First-principles data

compound & symmetry & system & measured & functional & remark & conduction-band effective mass [m0] \\
\hline
SrZrSe3 (strontium zirconium selenide) & Pnma, #62 & +0.5% uniaxial strain along [001] & - & DFT-PBEsol & doubtful: the gap is so narrow that the bands may be inverted & 0.43 \\
NaTlO & Pmmn, #59 & - & - & DFT-PBEsol & doubtful & 0.64 \\
InAl2As3 & Imm2 & +2% uniaxial strain along [001], other dimensions held & - & DFT (r2SCAN) & - & 0.09 \\
C3H5NO2 & P-1, #2 & - & - & r2SCAN+D3(BJ) & doubtful & 2.42 \\
ZnGa2SnO6 & R3, #146 & +3% uniaxial strain along [11-20], other dimensions held & - & DFT (LDA) & - & 0.19 \\
half-Heusler TiPtGe & F-43m & +1.5% uniaxial strain along [110], other dimensions held & - & hybrid DFT (HSE06) & doubtful & 1.55 \\
RuAsS & P21, #4 & on the lattice of RuAsSe & - & GLLB-SC & - & 0.86 \\
Al6PAs2Sb3 & Cm, #8 & - & - & DFT (r2SCAN) & doubtful & 0.35 \\
delafossite silver indium oxide & - & +1.2% shear strain between [11-20] and [0001] & - & BLYP+D3 & - & 0.28 \\
ordered KBr0.5I0.5 & P4/mmm, #123 & - & - & vdW-DF3-opt2 & - & 0.34 \\
C2H6Cl5TaTe & Cmc21 & - & - & HSE06+D3(BJ) & doubtful & 4.74 \\
36H-silicon carbide & P3m1, #156 & -2.25% biaxial strain in the (0001) plane & unstrained SiC (phase not stated): electron mass = 0.6 m_e & hybrid DFT (HSE06) & - & 0.52 \\
Ca5P8 & C2/m, #12 & +2% biaxial strain in the (001) plane & - & DFT (LDA) & - & 0.50 \\
MgZn3STe3 & Amm2, #38 & - & - & TASK & - & 0.20 \\
BaSrYVO6 & I-4, #82 & - & - & DFT-PBEsol & doubtful & 1.07 \\
BaSiO3 (barium metasilicate) & R-3m, #166 & - & - & TM & - & 0.41 \\